DFT-r2SCAN predicts that a-InGaZnO4:H_i (two H–In bonds (1.85 Å, 1.90 Å), first O neighbour of H at 2.59 Å, defect in the -1 charge state) (remark: a learned potential made the glass; this method's wavenumbers just missed their lab check) has a highest harmonic vibrational frequency of H of 1517 cm-1 and a QTAIM charge of H of -0.42 e.